Computed values

formula  symmetry  system  expt.  functional  remark  result
α-gallium oxide (11-20) surface  -  10.0 Å thick film  bulk Ga2O3 (α (corundum), R-3c): smallest direct gap 5.3 eV  HISS  -  computed lowest direct band-gap energy E_dir 4.337 eV
ordered Hf₀.₅Zr₀.₅S₂  C2/m, #12  -  -  HISS  -  computed lowest direct band-gap energy E_dir 2.115 eV
Ge₂Si  C2, #5  -  -  PBEsol  -  computed lowest direct band-gap energy E_dir 0.869 eV
ScIrO₄ (010) surface  P2₁/c, #14  7.6 Å thick film  -  HSE06  doubtful  computed lowest direct band-gap energy E_dir 0.508 eV
Cs2PbF6  P-3m1  -  -  HSE06  -  computed lowest direct band-gap energy E_dir 5.948 eV
Ca₂CdAsSb  Cmc2₁, #36  -  -  HSEsol  -  computed lowest direct band-gap energy E_dir 1.260 eV; hole eff. mass (directional harmonic avg.) 0.309 m_e
LaH₂I  P-3m1, #164  2D form, 1-layer-thick film  -  rev-vdW-DF2  -  computed lowest direct band-gap energy E_dir 2.603 eV
UBi₂O₆ (11-20) surface  P-3m1, #164  3.9 Å thick film  -  HSE06  -  computed lowest direct band-gap energy E_dir 3.856 eV
ScSe2  C2/m  (001) surface, 20.9 Å film  -  HISS  -  computed lowest direct band-gap energy E_dir 2.307 eV
InBP2  R3m  (11-20) surface, 7.3 Å film  -  r²SCAN  -  computed lowest direct band-gap energy E_dir 1.205 eV
CdHgZn₃Se₅ (100) surface  Imm2, #44  6.2 Å thick film  -  HSE03  -  computed lowest direct band-gap energy E_dir 1.947 eV
Mg₂AgAlS₄ (100) surface  I-42m, #121  11.3 Å thick film  -  r2SCAN+rVV10  -  computed lowest direct band-gap energy E_dir 2.127 eV
Sc₃AsTe₃ (010) surface  P2₁/m, #11  7.9 Å thick film  -  HSE06  -  computed lowest direct band-gap energy E_dir 1.162 eV
Na2LiRhH6  Fm-3m  -  -  HSE06  -  computed lowest direct band-gap energy E_dir 4.700 eV
AgCu₂PSe₄ (100) surface  I-42m, #121  5.7 Å thick film  -  N12-SX  -  computed lowest direct band-gap energy E_dir 2.450 eV
dicalcium plumbide (Ca₂Pb)  Pnma, #62  (100) slab, 18.4 Å thick film  bulk Ca2Pb (PbCl2 type, Pnma): band gap 0.46 eV  HSE06  -  computed lowest direct band-gap energy E_dir 0.729 eV